DFT results

gas-phase formation of Rh(CH$_{3}$CH$_{2}$O)F$_{5}$ and HF from RhF$_{6}$ and CH$_{3}$CH$_{2}$OH by protonolysis by ωB97X-D3(BJ) (remark: spin-contaminated; a ground state's spin is unsure; a species has a lower, rearranged form) -> entropy of reaction at 298 K and 1 bar 1.5 J/(mol K), ΣZPE(products) − ΣZPE(reactants) -15.5 kJ mol⁻¹